We ran r²SCANh on tungsten replacing molybdenum (site 1 of 2) in α-nickel(II) molybdate (25% W) and found that its computed largest Eg near the Fermi energy is 3.827 eV, its computed energy gap between occupied and unoccupied states is 3.827 eV, its net μ_spin per cell is 8 μ_B and its largest atomic spin magnetic moment is 1.720 μ_B. In experiments on undoped NiMoO4 (C2/m), the optical gap is 2.81 eV (powder, UV-Vis diffuse reflectance).
We ran r2SCAN meta-GGA on Al2Fe8Si (No. 12) and found that its density of electronic states g(E) within roughly 0.4 eV on either side of the Fermi level is 0.648 states/eV per atom, its spin polarisation near the Fermi level is -36.65 % and its largest atomic spin magnetic moment is 2.450 μ_B.
When rhombohedral GST427 is calculated with HSE06 hybrid DFT, the computed largest Eg near the Fermi energy is 0.616 eV and the computed energy gap between occupied and unoccupied states is 0.616 eV.
When Ag2Ga3Sn3 (C222) is calculated with AM05, the computed bandgap is 0.00 eV.
We ran r2SCAN meta-GGA on the (311) surface of NiSi2 (Fm-3m) (4.9 Å film) and found that its surface energy σ is 1.67 J/m^2.
We ran BEEF-vdW on zinc replacing aluminum (next to 2 P and 2 Sb) in Al2Ga6P7Sb (No. 1) (1 in 4) (remark: doubtful: it includes the strain energy of another functional's geometry) and found that its substitutional energy is 0.52 eV.
We ran SevenNet-0+D3(BJ) (machine-learned potential) on As9BiIn8 (No. 8) (middle pair) and found that its pair binding energy (negative = bound) is -0.032 eV.
When sulfur replacing carbon in 3C-carborundum (No. 216) (1 in 27) is calculated with vdW-DF3-opt2, the computed largest Eg near the Fermi energy is 1.292 eV and the computed energy gap between occupied and unoccupied states is 0.058 eV. In the lab, undoped SiC (β (cubic, diamond-type), F-43m) shows a band gap of 2.2 eV.
When B3KO6Zn (No. 2) is calculated with HSE06 hybrid DFT, the computed largest Eg near the Fermi energy is 6.264 eV and the computed energy gap between occupied and unoccupied states is 6.264 eV.
When hafnium replacing niobium in lithium metaniobate (No. 6) (1 in 6) is calculated with r2SCAN meta-GGA, the a-axis length is 3.923 Å, the lattice constant b is 3.934 Å, the c-axis lattice parameter is 4.104 Å, the mean dopant-site bond length (CN = 5) is 2.038 Å and the relative change in mean atomic volume is 1.161 %.
We ran r2SCAN meta-GGA on BaGe3Sr (No. 15) and found that its a-axis length is 4.919 Å, its lattice constant b is 27.74 Å and its c-axis lattice parameter is 4.200 Å.
We ran r²SCAN+D3(BJ) on Ag3CaSr2(11-20) surface (No. 164) (8.0 Å film) and found that its surface energy σ is 0.73 J/m^2.
When CaNi2P4(010) surface (No. 70) (6.9 Å film) is calculated with optPBE-vdW, the work function is 4.11 eV.
When Sn2SrTe3(11-20) surface (No. 164) (4.5 Å film) is calculated with HSE06 hybrid DFT, the ionisation energy is 5.05 eV.
We ran r2SCAN meta-GGA on C substituting for P in LaPd4P2 (P42/mnm) (1 in 8) and found that its density of electronic states g(E) within roughly 0.4 eV on either side of the Fermi level is 0.544 states/eV per atom.
We ran DFT (PBEsol) on AgZr4 (No. 87) and found that its density of electronic states g(E) within roughly 0.2 eV on either side of the Fermi level is 1.079 states/eV per atom.
When magnesium replacing silicon in L21 Fe2MnSi (1 in 8) is calculated with r2SCAN meta-GGA (remark: doubtful), the substitutional energy is 2.46 eV.
We ran r2SCAN meta-GGA on a sheet of TiF and found that its work function is 4.06 eV.
We ran DD-RSH-CAM on O8Ti3Zn2 (No. 12) and found that its computed largest Eg near the Fermi energy is 5.319 eV and its computed energy gap between occupied and unoccupied states is 5.319 eV.
We ran HSE06 hybrid DFT on Al2In3P5 (No. 5) and found that its average volume per atom is 23.4 Å^3/atom.
When hexagonal iron monogermanide(10-11) surface (10.6 Å film) is calculated with DFT-LDA, the density of electronic states g(E) within roughly 0.2 eV on either side of the Fermi level is 0.920 states/eV per atom, the spin polarisation near the Fermi level is -43.45 % and the largest atomic spin magnetic moment is 1.472 μ_B.
When AgF4Mg(001) surface (No. 14) (5.4 Å film) is calculated with r2SCAN meta-GGA, the mean NN distance is 1.948 Å, the height difference between the highest and lowest nuclei in the film is 4.385 Å and the shortest nearest-neighbor distance is 1.902 Å.
When CHfN4Zr4 (No. 44) is calculated with HSE06 hybrid DFT (remark: doubtful: it includes the strain energy of another functional's geometry), the E_f is -1.70 eV per atom.
We ran PBEsol+DMFT on NbRh (Pmma) and found that its maximum PM-phase persistent d-shell moment is 0.115 μ_B and its maximum instantaneous local moment of a d shell is 1.738 μ_B.
We ran N12 on AlBaGa3(100) surface (No. 107) (9.1 Å film) (remark: doubtful: it includes the strain energy of another functional's geometry) and found that its surface energy σ is 0.84 J/m^2.
We ran PET-OMat-S (machine-learned potential) on a neutral niobium-on-zirconium antisite defect (site 1 of 2) in N5NbZr4 (No. 166) (30-atom cell, from the pure elements) and found that its ΔEf is 1.57 eV.
We ran PET-OMAD-S (machine-learned potential) on a neutral S vacancy (site 3 of 3) in Cd5HgS3Se3 (P3m1) (36-atom cell, from the pure elements) and found that its ΔEf is 2.69 eV.
When strontium replacing lanthanum in La2LuO6Y (No. 14) (1 in 8) is calculated with HSE06 hybrid DFT, the substitutional energy is 4.69 eV.
When CuSi2Zr (No. 129) is calculated with DFT (PBEsol), the E_f is -0.61 eV per atom.
We ran optB88-vdW on a film with its surfaces parallel to the (110) planes of Ag3Al7 (about 12 Å thick ({551} on the underlying cubic axes), with Sn for the outermost Al) (remark: doubtful) and found that its density of electronic states g(E) within roughly 0.2 eV on either side of the Fermi level is 0.334 states/eV per atom.
When GdIr2Si2(100) surface (No. 139) (6.1 Å film) is calculated with HSE06 hybrid DFT (remark: not the ground state), the density of electronic states g(E) within roughly 0.2 eV on either side of the Fermi level is 0.363 states/eV per atom, the spin polarisation near the Fermi level is 12.13 % and the largest atomic spin magnetic moment is 7.175 μ_B.
We ran HSE06 hybrid DFT on a neutral tellurium vacancy (site 2 of 2) in a sheet of silicon ditelluride (24-atom cell) and found that its computed largest Eg near the Fermi energy is 2.196 eV and its computed energy gap between occupied and unoccupied states is 2.196 eV.